Calculated properties

Calculations on rhombohedral Ni5CuSb2 (R3m) (R3m configuration, 75% heteroatomic pairs) with HSE06 yield a density of states within about 0.4 eV of the Fermi level of 0.421 states/eV per atom.

With v2-sregTM, we obtain for orthorhombic YIrGe2 (Cmcm) (at p = 9 GPa) a density of states within about 0.2 eV of the Fermi level of 0.400 states/eV per atom.

With PBEsol, we obtain for rhombohedral Mg5ZnSSe5 (R3) a volume of 25 Å³/atom.

Calculations on trigonal Co3CuInBi (P3m1) with WC yield a calculated band gap of 0.0 eV.

Calculations on orthorhombic Nb5Ir7 (Pmm2) with r²SCAN yield a lattice constant a of 2.826 Å, a lattice constant b of 13.71 Å, a lattice constant c of 4.833 Å, a density of 16.05 g/cm³, a mean distance to the nearest neighbour of 2.747 Å and a shortest distance from Ir to its first shell of neighbours of 2.716 Å.

Calculations on monoclinic Nb2TaMo6 (C2/m) (-4.5% [100] uniaxial strain) with r²SCAN yield a density of states within about 0.2 eV of the Fermi level of 0.490 states/eV per atom, an energy relative to the unstrained cell of 28.17 meV/atom and a uniaxial stress, positive in tension of -12.65 GPa.

With PBEsol, we obtain for rhombohedral ZnInPTe (R3m) a formation energy of -0.3 eV/atom.

Calculations on Pt2NiAl3 (R3m) with optB86b-vdW yield a calculated band gap of 0.0 eV.